| Formula | Space group | Case | Theory | Remark | Result |
|---|---|---|---|---|---|
| Bi₂CaO₄ | No. 12 | (010) surface plane, d_slab = 8.8 Å | r2SCAN+D3(BJ)-ATM | - | electron affinity 2.59 eV |
| HgK₂SeTe | No. 11 | (100) surface plane, d_slab = 15.9 Å | HSE06 | - | computed lowest direct band-gap energy E_dir 1.702 eV |
| Al₂In₃N₄As | No. 160 | (112̄0) surface plane, d_slab = 5.3 Å | r2SCAN+SOC | - | ionization potential 5.07 eV |
| ScB₄ | No. 127 | - | r²SCAN | - | near-Fermi-level density of states (DOS, window half-width ≈ 0.4 eV) 0.128 states/eV per atom |
| Al₃Mn₃SiGe₂ | No. 42 | - | SevenNet-0 (machine-learned potential) | - | polycrystalline transverse sound velocity 2.803 km/s; elastic Debye temperature θD 398.8 K |
| M-type TaLuO₄ | No. 15 | - | RS-DDH | - | computed largest spacing between adjacent energy levels near the Fermi level 6.047 eV; computed E_LUMO − E_HOMO 6.047 eV |
| B31 NiSi | - | neutral Si vacancy (V_Si), silicon-rich, 32 atoms/cell | r²SCAN | - | energy of formation 1.77 eV |
| AlWNbTi | No. 216 | neutral Ti antisite on the W site (Ti_W), cell size N_atoms = 32 | LDA | - | near-Fermi-level density of states (DOS, window half-width ≈ 0.4 eV) 0.760 states/eV per atom |
| MoNbN | No. 156 | neutral interstitial Nb (Nbᵢ), 27 atoms per supercell, pure elements as reference | PBEsol | doubtful: two programs disagree under PBEsol | energy of formation 5.09 eV |
| Al₂SrAs₂ | No. 194 | (112̄0) surface plane, d_slab = 8.0 Å | LDA | - | electron affinity 3.45 eV |
| 1T-VS2 | P-3m1 | F substituting for S, 12.5% F | r2SCAN+D3(BJ) | - | near-Fermi-level density of states (DOS, window half-width ≈ 0.4 eV) 0.306 states/eV per atom; spin polarisation of the electronic states near the Fermi level 83.56 %; total magnetization of the cell 5 μB; largest on-site spin moment 1.417 μB |
| Ru₂ZrSc | No. 225 | (110) surface plane, d_slab = 6.8 Å | PBEsol | - | computed band gap Eg 0.00 eV |
| Sn₃Cu₂ | No. 167 | - | HSE06 | doubtful: it includes the strain energy of another functional's geometry | ΔEf 0.10 eV atom⁻¹ |
| Hf₅Si₃ | No. 193 | Cu dopant on a Si site (Cu_Si), 1 out of 12 | r²SCAN | - | cell parameter a 7.854 angstrom; unit-cell edge length c 5.503 angstrom; mean dopant-site bond length (CN = 11) 2.882 angstrom; volume change per atom 0.100 % |
| PdAu4Ag3 | - | (100) film, about 10 Å thick ({110} on the underlying tetragonal axes) | PBEsol | - | work function φ 4.93 eV |
| Al₂Ge₂O₇ | No. 15 | (001) surface plane, d_slab = 13.7 Å | HSE06@PBE | - | electron affinity 3.80 eV |